{"formula": "anatase TiO2", "sg": "I41/amd", "case": "vanadium (V, which isn't a vacancy) on Ti's site, net spin 1 μB at charge +2 and 0 μB at charge +1", "xc": "DFT (r2SCAN)", "remark": "the same atoms are lower as another defect; one charge would lose its carrier to a band; the host also self-traps holes; such energies were too low in their lab check", "vertical photoionisation energy for hole release from charge state +2 [eV]": 1.11}
{"formula": "hydrogenated amorphous silicon carbide (SiC:H) with 42% H (modelled as Si40C44H60)", "case": "reaction Si-C + CH3OH → Si-OCH3 + H-C of one molecule with one Si-C bond, at one 1.89 Å bond picked for a low product, with the attacked Si bonded to 4 C, and the leaving C to 1 H and 3 Si at angles of 84°, 113° and 116° to the bond", "xc": "rev-vdW-DF2 on r2SCAN+rVV10 geometries", "remark": "not checked against measurements; the glass is a bond-switching model", "E(pre-reaction complex) − E(empty glass) − E(free molecule) [eV]": 0.11}
{"formula": "Cr monomer on Ni(100)", "xc": "RPBE", "d(ad–Ni), shortest, most stable site [angstrom]": 2.48, "adatom z coordinate at its ground-state site, with the clean surface's topmost atom at z = 0 [angstrom]": 1.73, "Bader charge q in the most favorable site [e]": 0.55, "absolute Hirshfeld spin moment of the adatom at its most stable site [μB]": 4.02}
{"formula": "NbN", "sg": "Fm-3m", "case": "in compression along [100], other stresses relaxed", "xc": "DFT (r2SCAN)", "remark": "in r2SCAN the structure is unstable, or nearly so, even before it's strained", "strain energy at 27% compressive strain [meV per atom]": 4403.3, "strain energy at 28% compressive strain [meV per atom]": 4823.4}
{"formula": "the gas-phase protolysis Ga(C2H5)F2 + HF → GaF3 + C2H6", "xc": "ωB97X-D3(BJ)", "reacting Ga-C bond length in reactant 1 [angstrom]": 1.94, "first-reactant Mayer bond order for the Ga–C bond that undergoes reaction": 1.06, "q_Hirshfeld(Ga) in the first reactant [e]": 0.67, "H–F bond length (reacting bond, second reactant) [angstrom]": 0.93, "Mayer bond order (MBO) of the reactive H–F bond in the second reactant": 0.97}
{"formula": "the reaction Ta(CH3)3Cl2* → Ta(CH3)2Cl2* + CH3* on Al-terminated Al3Ta(110) precovered with 3.6 CH3CH(CH2)CH3 per nm²", "case": "1.4 nm² cell", "xc": "optB88-vdW//rev-vdW-DF2", "remark": "the same calculation in rev-vdW-DF2 missed its lab check on clean surfaces' barriers; it binds differently on the clean surface; DFT didn't follow the whole path; the clean surface's value is doubtful", "ΔEa,app (covered − clean), with gas-phase reference states [eV]": 0.76}
{"formula": "clean Ta(110) surface", "case": "surface Ta atom (bonded to H and 10 Ta, and to C and Al of the adsorbate; level with the adsorbate-free surface's top heavy atom) beside reacted AlMe2(OiPr) (split into C5H12AlO (on Ta) and H (on Ta)), coverage 0.81 per nm²", "xc": "PBEsol ΔSCF on r2SCAN+rVV10 geometries", "remark": "its lab check passed, but had no case like this; other products may be lower", "Ta 4f7/2 BE (vs. EF, one-point calibration to experiment) [eV]": 21.84, "ΔBE(Ta 4f7/2) vs. the substrate peak [eV]": 0.28}
{"formula": "clean Pd(111) surface", "case": "surface Pd atom (bonded to 9 Pd, and to N of the adsorbate; 0.2 Å above the adsorbate-free surface's top heavy atom) beside intact adsorbed SiMe3(NMe2), coverage 0.95 per nm²", "xc": "r2SCAN ΔSCF on r2SCAN+rVV10 geometries", "remark": "its lab check passed, but had no case like this", "Pd 3d5/2 BE (vs. EF, one-point calibration to experiment) [eV]": 335.10, "ΔBE(Pd 3d5/2) vs. the substrate peak [eV]": 0.01, "Pd 3d5/2 XPS shift due to initial-state effects, measured from the substrate's own peak [eV]": 0.03, "ΔBE_final(Pd 3d5/2) vs. substrate peak [eV]": -0.02}
{"formula": "amorphous multicomponent oxide with In, Ga and Zn cations in a mole ratio of 3:1:1", "case": "O atom (bonded to 4 In; to 3 In and 1 Ga without the defect; 2.18 Å from the defect) at an O vacancy with one H 2.8 Å away (charge -1; as H on metal; the missing O was bonded to 3 In and 1 Ga; the metals nearest to the vacant site are Ga at 1.4 Å, In at 2.0 Å, In at 2.5 Å, In at 3.6 Å and Ga at 3.9 Å)", "xc": "HSE06 on r2SCAN geometries", "remark": "such values missed their lab check; a learned potential made the glass; metals trap two of the electrons, and in HSE06 such forms are almost never as stable as charge +1", "¹⁷O quadrupole coupling constant (C_Q) [MHz]": 3.64}
{"formula": "shorted metal-ferroelectric-metal structure of Pca2_1 HfO₂(111) with Ru(0001) as top and bottom electrodes", "case": "6 cation planes thick, hcp Ru strained to fit the film, abrupt single-domain model, polarization counted from cubic fluorite, with 1 O removed for each outermost cation at its top interface, at the bottom electrode", "xc": "LDA on r2SCAN+rVV10 geometries", "remark": "the same calculation in r2SCAN+rVV10 missed its lab check; includes any change in the interface's bonding", "ΔΦB for electrons (P away from electrode − P toward electrode) [eV]": -0.30}
{"formula": "clean (110) facet of RuAl", "case": "ordered monolayer of the thiol C12H26S (R-SH → RS* + ½ H2, R = dodecyl), 3.99 molecules per nm², 1 per cell", "xc": "optB88-vdW on rev-vdW-DF2 geometries", "remark": "not checked against measurements; r2SCAN+rVV10's magnetism here may be an artefact", "ΔE_rxn per molecule (vs uncoated surface + gas, negative if favourable) [eV]": -3.45}
{"formula": "m-HfO₂(001) on a-SiO₂", "case": "O atom (bonded to 4 Hf at 2.08 to 2.25 Å; 2.6 Å from the defect's centre; 5.1 Å into the monoclinic HfO2 from the interface) at an O vacancy (charge -2; 5.9 Å into the monoclinic HfO2 from the interface) in a stack", "xc": "hybrid DFT (HSE06)", "remark": "one small model of the interface", "IAO partial charge on O in the ground state [e]": -0.74}
{"formula": "wurtzite cadmium sulfide", "case": "Bi_Cd center", "xc": "DD-RSH-CAM", "remark": "a further charge may be stable; a charge may not be stable", "highest stable charge state [e]": 2}
{"formula": "system of one B atom and an unsupported 1H-WS₂ monolayer with one vacant S site in its upper face", "xc": "HSE06-D3(BJ) on r2SCAN+rVV10 geometries", "remark": "r2SCAN+rVV10 missed the one such barrier measured; bonds of the sheet break open; partly strain, at r2SCAN+rVV10's lattice constant", "ETS for permeation (relative to the free atom) [eV]": -2.49, "transition-state energy for passing through, relative to an adatom on the pristine sheet [eV]": -0.34}
{"formula": "AlN(10-10) (bare)", "case": "band of the C-H stretch of CH3 bonded to N (the highest in wavenumber of 6 such; one mode per cell) at the reacting site after the step Hf(NMe2)4 → Hf(NMe2)3* + NMe2*, 0.9 nm² cell", "xc": "rev-vdW-DF2", "remark": "not checked against measurements; the product may have lower forms", "out-of-plane IR intensity per cell [km/mol]": 0.4}
{"formula": "2H-WS2", "sg": "P63/mmc", "case": "vacancy of W next to interstitial H, 2H polytype, at the measured lattice, charge -1, Cs symmetry, local vibrational mode: the highest of 3, mainly a stretch of S-H", "xc": "DFT (r2SCAN)", "remark": "the ground state's spin is unsure", "proportion of the vibrational mode's kinetic energy localised on the hydrogen of the defect": 0.97, "mode kinetic energy fraction on S at 1.35 Å from the defect's H": 0.03, "polar angle θ of the displacement relative to c (defect H) [°]": 42}
{"formula": "IGZO", "case": "O PKA, layered, Ga/Zn-ordered structure, axes b < a < c, bonded to 2 Ga and 2 Zn, 182-atom cell at 0 K, kicked along [1 -0.3 -0.75], 42° from pointing at a bonded neighbour, on a line that passes 0.3 Å from the O atom 2.6 Å ahead", "xc": "r2SCAN molecular dynamics", "maximum excursion d_max of the primary knock-on atom (PKA) following a recoil of 11.9 eV [angstrom]": 1.37, "maximum excursion d_max of the primary knock-on atom (PKA) following a recoil of 14.3 eV [angstrom]": 1.98, "maximum excursion d_max of the primary knock-on atom (PKA) following a recoil of 17.2 eV [angstrom]": 3.39, "maximum excursion d_max of the primary knock-on atom (PKA) following a recoil of 20.6 eV [angstrom]": 2.62}
{"formula": "clean InN(10-10)", "case": "reaction N2H4(g) → NH2* + NH2* (dissociative adsorption; NH2 goes to the N atom and NH2 to the In atom) at two bonded surface atoms (bare In and bare N), 1.61 nm² cell", "xc": "transition-state theory on HSE06-D3(BJ)//r2SCAN+rVV10", "remark": "r2SCAN+rVV10 missed its lab check on barriers; a higher saddle may lie on the way", "log10 of the number of barrier crossings per second per free site from the gas at 1 Torr, 550 °C": -7.2, "log10 of the number of barrier crossings per second per free site from the gas at 1 Torr, 700 °C": -5.3, "lg(k/s⁻¹), adsorbed state → TS, at 400 °C": -10.8, "lg(k/s⁻¹), adsorbed state → TS, at 550 °C": -5.8, "lg(k/s⁻¹), adsorbed state → TS, at 700 °C": -2.3}
{"formula": "a-In₂O₃", "case": "In atom (bonded to 5 O; 3.42 Å from the defect) at an O vacancy (charge 0; the missing O was bonded to 4 In; nearest metals In at 1.7 Å, In at 2.0 Å, In at 2.3 Å, In at 2.7 Å and In at 3.4 Å)", "xc": "LAK on r2SCAN geometries", "remark": "such values missed their lab check, which had only other elements; a learned potential made the glass", "¹¹⁵In quadrupolar coupling constant C_Q [MHz]": 314}
{"formula": "normal spinel magnesium aluminate", "case": "Ti_Al center", "xc": "DD-RSH-CAM", "remark": "this method missed its lab check on levels", "spectral width of the emission at T = 300 K (h⁺ capture, initial q = 0) [eV]": 0.81}
{"formula": "hydroxylated α-cristobalite SiO₂(101) (single silanols, 4.9 OH/nm²)", "case": "reaction O-H* + In(acac)3 → O-In(acac)2* + Hacac (first ligand exchange), 1.63 nm² cell", "xc": "r2SCAN+rVV10", "product bond length r(In–O) for the newly formed bond [angstrom]": 2.03}
{"formula": "Cu", "sg": "Fm-3m", "case": "cleavage through a sheet of Cd on Cu sites in the (100) plane, 3.92 Cd per nm² or 1 per 4 primitive cells of the plane, neutral cell, cut between atomic planes 1.79 Å apart", "xc": "PBEsol on rescaled r2SCAN geometries", "remark": "not checked against measurements", "relaxed W_sep (total for the two surfaces) [J/m²]": 3.00}
{"formula": "complexation of [Ce(H₂O)₈]³⁺ by C₂H₄O₇P₂⁴⁻ in aqueous solution, forming [Ce(C₂H₄O₇P₂)(H₂O)₄]⁻ and releasing 4 H₂O", "case": "ligand, in any protonation state: 1-hydroxyethane-1,1-diphosphonate", "xc": "PBE0-D3(BJ)/SMD//B3LYP-D4 with no outer waters", "remark": "the same calculation in ωB97M-V/SMD missed its lab check; the method's mean absolute error on like measurements is 10.0 log units", "binding constant expressed as log10 K at 25 °C": 34.3}
{"formula": "reaction Si2H6* → 2 SiH3* on Co/Si-terminated CoSi(100) precovered with 2.6 acac per nm²", "case": "1.56 nm² cell, acac: acetylacetonate", "xc": "rev-vdW-DF2", "remark": "this method missed its lab check on clean surfaces' barriers; the surface itself rearranges; the layer rearranges into a higher form than its reference, and a lower one may exist; it may split as it lands; the barrier may be too high, as the path starts above the reactants' lowest state", "Ea from the adsorbed reactant [eV]": 1.26}
{"formula": "aqueous cleavage of the Si-O bond of SiF3-OAl(OH)3⁻ (a cluster model of a silicate of Al) by water (helped by H3PO4)", "case": "3 further explicit waters, etchant at 1 mol/L, associative path", "xc": "B3LYP-D4/C-PCM", "remark": "this method missed its lab check; the vibrations don't confirm a saddle; the metal has fewer neighbors than in many solids, so may react far more easily than its film; the metal may hold too few waters; forms with a further bridge, which can be much lower, were left out", "free energy rise between the two structures that determine the ωB97M-V barrier (25 °C) [kJ/mol]": 45.0}
{"formula": "amorphous oxide of Ga and Zn in the atomic ratio 2:1", "case": "O atom (bonded to 2 Ga and 1 Zn; 2.95 Å from the defect) at an O vacancy holding two H (charge +2; as one H on metal and a hydroxyl; the missing O was bonded to 2 Ga and 1 Zn; nearest metals Zn at 1.7 Å, Ga at 1.8 Å, Ga at 3.1 Å, Ga at 3.3 Å and Ga at 3.3 Å)", "xc": "LAK on r2SCAN geometries", "remark": "such values missed their lab check; a learned potential made the glass; includes a lasting rearrangement of the glass", "¹⁷O quadrupole coupling constant (C_Q) [MHz]": 5.06}
{"formula": "amorphous oxide of In and Zn in the atomic ratio 1:2", "case": "O atom (bonded to 3 In and 2 Zn at 1.95 to 2.48 Å), defect-free, quenched sample 7", "xc": "DFT (r2SCAN)", "remark": "such values missed their lab check; a learned potential made the glass", "¹⁷O quadrupole coupling constant (C_Q) [MHz]": 2.19, "electric-field-gradient (EFG) asymmetry η": 0.61}
{"formula": "the reactant complex of the gas-phase protolysis Sc(CH3O)Cl2 + CH3OH → Sc(CH3O)2Cl + HCl", "case": "singlet", "xc": "PW6B95-D3(BJ)//ωB97X-D3(BJ)", "remark": "not checked against measurements", "ΔH_298 with respect to the isolated reactants [kJ/mol]": -116.5}
{"formula": "zinc blende cadmium telluride", "case": "Hᵢ-In_Cd pair, charge 0, atom: Te with 1 In at 2.83 Å and 3 Cd at 2.86 to 2.87 Å, 2.8 Å from the defect", "xc": "PBEsol ΔSCF on r2SCAN geometries", "remark": "such values missed their lab check, which had only other elements", "ΔEB(Te 3d) relative to the perfect crystal [eV]": 0.06}
{"formula": "m-zirconia", "case": "Y_Zr-N_O pair, charge -1, spin 1/2, on the O site with 4 Zr at a mean 2.21 Å, about C1 symmetry, nucleus: O with 3 Zr at 2.13 to 2.24 Å and 1 Y at 2.29 Å, 2.81 Å from the atom with the most spin", "xc": "DD-PBE0 on HSE06 geometries", "remark": "this charge is never the stable one", "¹⁷O hyperfine coupling (Axx + Ayy + Azz)/3 [MHz]": -4.66, "anisotropic ¹⁷O hyperfine coupling constant b (A∥ = a + 2b) [MHz]": -3.77, "¹⁷O quadrupole coupling constant [MHz]": 1.10, "spin density integrated over the atom's Voronoi cell [electrons]": 0.020}
{"formula": "shorted metal-ferroelectric-metal structure of Pca2_1 HfO₂(001) with W(110) as top and bottom electrodes", "case": "8 cation planes thick, bcc W strained to fit the film, abrupt single-domain model, polarization counted from cubic fluorite, with 1 O added for each outermost cation at its top interface, polarized away from the top interface", "xc": "r2SCAN+rVV10", "remark": "not checked against measurements", "out-of-plane E-field in the film (negative if depolarizing) [MV/cm]": 1.0}
{"formula": "amorphous oxide of In and Ga in the atomic ratio 1:1", "case": "O atom (bonded to 2 In and 1 Ga; 2.68 Å from the defect) at an O vacancy holding one H (charge +1; as H on metal; the missing O was bonded to 3 In and 1 Ga; nearest metals Ga at 1.9 Å, In at 2.3 Å, In at 2.6 Å, In at 2.7 Å and Ga at 3.6 Å)", "xc": "LAK on r2SCAN geometries", "remark": "such values missed their lab check; a learned potential made the glass", "¹⁷O quadrupole coupling constant (C_Q) [MHz]": 4.81}